First-principles data

At the r²SCAN+rVV10 level, a Cl atom (bonded to Al and 2 Ru of the surface; one of 2 alike) of reacted SnCl4 (split into Cl2Sn (on Ru) and 2 × Cl (on Al and Ru)) on clean (110) surface of RuAl (θ = 1.00 nm⁻²) (remark: other products may be lower) shows a bond length Cl-Al (to the surface) of 2.40 Å, a shortest bond length Cl-Ru (to the surface) of 2.47 Å, a longest bond length Cl-Ru (to the surface) of 2.49 Å and a height above the adsorbate-free surface's top heavy atom of 1.9 Å.
According to r²SCAN+rVV10, a Cl atom (bonded to Al of the surface) of the adsorbed product of the step MoO2Cl2 → MoO2Cl* + Cl* on clean Al(111) surface (θ = 0.91 nm⁻²) (remark: not fully relaxed in its magnetic state; the product may have lower forms) has a bond length Cl-Al (to the surface) of 2.21 Å and a height above the adsorbate-free surface's top heavy atom of 2.5 Å.